r2SCAN predicts that CaNiCu4 (P-6m2) has a density of states within about 0.4 eV of the Fermi energy of 0.364 states/eV per atom.

PBEsol predicts that hexagonal FeNi2 (P-62m, #189) has a bulk modulus B of 217 GPa.

SG4 predicts that P-site B (B_{P}) (site 1 of 2) in monoclinic La5P4S (C2/m, #12) (sublattice concentration 1/12) (remark: doubtful: it includes the strain energy of another functional's geometry) has a substitution energy E_sub of 4.43 eV.

PBEsol gives the rhombohedral LaAgAl4Ge2(10-10) surface (R-3m, #166) (4.9 Å slab) a density of states within about 0.2 eV of the Fermi energy of 0.617 states/eV per atom.

SOGGA predicts that a neutral Lu vacancy (V_{Lu}) in cubic Ra2LuMoO6 (Fm-3m, #225) (vs. pure elements, 40 atoms/cell) has a formation energy E_f of 5.01 eV.

r2SCAN gives a neutral As vacancy (V_{As}) in monoclinic La6As2P3S (C2/m, #12) (vs. pure elements, 36 atoms/cell) a formation energy E_f of 3.98 eV.

PBEsol+DMFT predicts that the (110) surface of Sc4FeZn3 (P4/mmm) (4.5 Å film) has a highest long-lived on-site d-electron moment in the paramagnetic (PM) phase of 0.300 Bohr magnetons, a largest instantaneous d-electron local moment of 1.777 Bohr magnetons and a mass enhancement factor of 1.070.

r2SCAN+D3(BJ) predicts that a 2D sheet of tetragonal LiO2Cl (P42/ncm, #138) (3-layer) has an average electron effective mass of 0.85 m_0.